Computed values

crystal & symmetry & case & functional & remark & result \\
\hline
tetragonal MgRh$_4$Ge$_6$ & No. 121 & neutral vacant Ge site (site 2 of 2), 33-site supercell, all Δμ = 0 relative to the elemental phases & r²SCAN & - & defect formation energy 2.1 eV \\
rhombohedral Mg$_2$Pd$_3$Sn$_2$ & No. 160 & Ag replacing Pd (site 2 of 3), on 1 of 12 sublattice sites & r²SCAN & - & density of states within about 0.4 eV of the Fermi level 0.363 states/eV per atom \\
hexagonal RbZnP & No. 187 & (11$\bar{2}$0) slab, thickness t = 8.1 Å & SG4 & doubtful: it includes the strain energy of another functional's geometry & surface energy 0.4 J/m2 \\
D03 Cu$_3$Al & - & Li replacing Al, on 1 of 8 sublattice sites & r²SCAN & - & density of states within about 0.4 eV of the Fermi level 0.260 states/eV per atom \\
orthorhombic K$_2$MnSe$_2$ & No. 72 & Zn replacing Mn, on 1 of 6 sublattice sites & DFT-LDA & not the ground state & net spin moment of the cell 25 μB; largest spin moment on one atom 4.317 μB \\
rhombohedral La$_6$MoO$_{12}$ & No. 148 & - & GGA-PBEsol & - & theoretical widest gap near the Fermi level 2.464 eV; theoretical gap between filled and empty levels 2.464 eV \\
tetragonal Pt$_2$CoPdNi$_4$Si$_4$ & No. 107 & - & HSE & - & density of states within about 0.4 eV of the Fermi level 0.200 states/eV per atom; highest zone-centre vibration of the computed cell 468.2 cm⁻¹; energy of mixing from PtPdNi2Si2 and PtCoNi2Si2 in the P4mm structure -10.04 meV/atom \\
orthorhombic Bi$_3$TaO$_7$ & No. 20 & neutral vacant Ta site, 44-site supercell, all Δμ = 0 relative to the elemental phases & AM05 & doubtful: it includes the strain energy of another functional's geometry & defect formation energy 13.2 eV \\
CoSI & C2/m & sheet, 1 layer & r2SCAN+rVV10 & - & mean distance to the nearest neighbour 2.333 Å; height between the outermost atoms 3.098 Å; lattice constant a 3.486 Å; lattice constant b 6.163 Å \\
tetragonal MnNi$_2$Cu & No. 139 & - & GGA-PBEsol & - & density of states within about 0.2 eV of the Fermi level 0.905 states/eV per atom; mean Fermi velocity 2.286 10⁵ m/s; spin polarisation near the Fermi level 36.94 %; shear modulus (Hill average) 84.64 GPa; Young's modulus (Hill average) 220.6 GPa; elastic constant C11 249.7 GPa \\
orthorhombic Sr$_2$Pd$_3$InGe$_4$ & No. 21 & Sb replacing Ge (site 2 of 3), on 1 of 12 sublattice sites & MS0 & doubtful: it includes the strain energy of another functional's geometry & substitution energy 0.0 eV \\
Ca2ScCu9 & C2/m & - & GGA-PBEsol & - & lowest optical phonon at the zone centre (negative if imaginary) 86.23 cm⁻¹ \\